| formula | symmetry | case | theory | remark | result |
|---|---|---|---|---|---|
| Ta2TiSiC4 | P3m1 | +2% biaxial strain in the (10-10) plane, other dimensions held | vdW-DF-C09 | - | density of states within about 0.2 eV of the Fermi level 0.498 states/eV per atom |
| intermetallic YCo2Al2 | I4/mmm | - | GGA-PBEsol | - | density of states within about 0.2 eV of the Fermi level 0.851 states/eV per atom; shear modulus (Hill average) 39.57 GPa; Young's modulus (Hill average) 107.5 GPa; elastic constant C11 172.4 GPa; elastic constant C12 88.21 GPa; elastic constant C13 109.5 GPa |
| strontium iron molybdenum oxide | I4/m | - | r²SCAN | - | density of states within about 0.2 eV of the Fermi level 0.175 states/eV per atom; spin polarisation near the Fermi level -100 %; largest spin moment on one atom 3.912 μB |
| intermetallic Mg4Pt2PdAu | R-3m | - | r²SCAN | - | density of states within about 0.2 eV of the Fermi level 0.312 states/eV per atom; elastic constant C11 183.4 GPa; elastic constant C12 92.73 GPa; elastic constant C13 67.51 GPa; elastic constant C33 208.0 GPa; elastic constant C44 21.68 GPa |
| CaPtSi3 (calcium platinum silicide) | Cmmm | - | HSE | - | density of states within about 0.2 eV of the Fermi level 0.243 states/eV per atom |
| NiAgGa4 | P4/mmm | - | WC | - | density of states within about 0.2 eV of the Fermi level 0.362 states/eV per atom |
| YReNi4 | F-43m | on the lattice of YMnNi4 | rMS-RPBEl | - | density of states within about 0.2 eV of the Fermi level 0.984 states/eV per atom; spin polarisation near the Fermi level -36.06 %; largest spin moment on one atom 1.636 μB |
| ZrTa3C4 | C2/m | -1.6% uniaxial strain along [100] | vdW-DF-cx | - | density of states within about 0.2 eV of the Fermi level 0.299 states/eV per atom |
| PtOF3 | C2/m | on the lattice of NiOF3 | MS1 | - | density of states within about 0.2 eV of the Fermi level 1.194 states/eV per atom |
| intermetallic CuAuIn3 | P2/m | - | N12 | - | density of states within about 0.2 eV of the Fermi level 0.378 states/eV per atom |
| SrPt2As (strontium platinum arsenide) | I-42d | - | r²SCAN | - | density of states within about 0.2 eV of the Fermi level 0.271 states/eV per atom |
| Sr2TiOsO6 (strontium titanium osmium oxide) | Fm-3m | - | r2SCAN+SOC | - | density of states within about 0.2 eV of the Fermi level 0.379 states/eV per atom |
| NiAlGe (nickel aluminum germanide) | F-43m | - | GGA-PBEsol | - | density of states within about 0.2 eV of the Fermi level 0.341 states/eV per atom; mean Fermi velocity 8.923 10⁵ m/s; shear modulus (Hill average) 58.09 GPa; Young's modulus (Hill average) 152.1 GPa; elastic constant C11 195.9 GPa; elastic constant C12 101.1 GPa |
| vanadium digermanide | P6222 | +2% biaxial strain in the (0001) plane, other dimensions held | r²SCAN | doubtful: the average over energy may be far from the value at the Fermi level itself, and can even change the other way | density of states within about 0.2 eV of the Fermi level 0.574 states/eV per atom |
| intermetallic MoRhNi2 | P4/mmm | - | r2SCAN+rVV10 | - | density of states within about 0.2 eV of the Fermi level 0.834 states/eV per atom; mean Fermi velocity 3.014 10⁵ m/s; spin polarisation near the Fermi level 41.77 %; largest spin moment on one atom 0.617 μB |
| Cd5SSe4 | I4/m | - | GGA-PBEsol | - | density of states within about 0.2 eV of the Fermi level 0.297 states/eV per atom |